Crystal; Space group; Functional; Volume [Å³/atom]
PtPd5Ta4; No. 65; HSE12; 15.8
Ga4PtRu2; No. 139; HISS+SOC; 14.9
Zn2Mg2Se3Te; No. 160; PET-OMAD-S (machine-learned potential); 25.7
Y3ZnN; No. 47; r2SCAN+SOC; 21.7
CaGeTe2; P4/mmm; PET-MAD-S 1.6 (machine-learned potential); 30.0
CdMgSi2P4; No. 82; r2SCAN+rVV10; 20.9
ZnSrSbH; No. 156; HSE; 21.6
MoTa5; No. 65; BEEF-vdW; 17.9